Calculated properties

HISS predicts that AsGa2N (space group P3m1) has a calculated E_g of 0.00 eV. GGA-PBEsol predicts that HfOSc (space group P4/nmm) has a DOS within ~0.2 eV of E_F of 0.536 states/eV per atom, a G_Hill of 82.16 GPa, an aggregate Young's modulus Y (VRH) of 208.2 GPa, a stiffness matrix element C11 of 269.9 GPa, a stiffness matrix element C12 of 77.97 GPa and a stiffness matrix element C13 of 114.2 GPa. SevenNet-0+D3(BJ) (machine-learned potential) gives Br6LiRb2Rh (space group P-3m1) (under uniaxial strain of +3% in the [11-20] direction) a strain energy per atom of 1.322 meV atom⁻¹ and a uniaxial tensile stress (negative in compression) of 0.488 GPa. PET-OMat-S (machine-learned potential) gives Ta3NbCr8 (space group P-4m2) (remark: without LO-TO splitting) an ω_max(Γ) of 401 cm⁻¹. r²SCAN predicts that CuInSSe (space group I212121) (-2.25% uniaxial deformation along [001], cell otherwise fixed) (remark: without LO-TO splitting) has an ω_max(Γ) of 309 cm⁻¹. TPSS predicts that Na2S5 (space group C2/m) has a calculated minimum vertical band gap of 1.473 eV. TM predicts that Hf2O6Ti (space group P-31m) has a hole effective mass (harmonic mean over directions) of 0.817 m_e. r²SCAN gives AgPdZr4 (space group Cmmm) (in the unit cell of Zr4PdCu) a DOS within ~0.2 eV of E_F of 0.523 states/eV per atom, a direction-averaged ω_p of 3.746 eV and a direction-averaged ρλ of 19.27 10⁻¹⁶ Ω m². MS-PBEl predicts that Al4Au3Ca2Pt3 (space group Cmmm) has a heat of formation of -0.85 eV/atom. PET-OMat-S (machine-learned potential) gives B6CuNi5 (space group Cm) a lowest optical phonon frequency at Γ (imaginary shown as negative) of 146.1 cm⁻¹. GGA-PBEsol gives IK2O6Y (space group Fm-3m) (+3% equibiaxial strain in (001), other strain components zero) a lowest optical phonon frequency at Γ (imaginary shown as negative) of 107.5 cm⁻¹. SevenNet-l3i5 (machine-learned potential) gives LaIn2BiTe4 (space group P2/m) (+1.2% biaxial strain in the (001) plane) a strain energy per atom of 1.024 meV atom⁻¹ and a mean biaxial stress (tension positive) of 0.367 GPa. r²SCAN gives AgBa2O6Re (space group Fm-3m) a heat of formation of -2.17 eV/atom. HSE gives LuSc2InGaN5 (space group Imm2) a mass per unit volume of 7.407 g/cm3, an average nearest-neighbor distance of 2.208 Å, an a-axis lattice constant of 3.207 Å, a cell length b of 4.582 Å, a cell length c of 15.85 Å and an average bond length from Sc to its 6 closest atoms of 2.265 Å. optB88-vdW predicts that LaCoZnGa2 (space group I-4m2) has a magnetic moment of 0.24 Bohr magnetons per atom. GGA-PBEsol gives Au4Li3Zn (space group P4/mmm) a volume of 14.6 Å^3/atom.